Simulation summary

According to DFT (r2SCAN), the complex formed by S substituting for O and Sn substituting for Si in alpha-quartz silicon(IV) oxide (remark: S_O–Sn_Si(+3) may not be converged) has a metastable (+3/+2) defect level above the top of the valence band of 0.39 eV.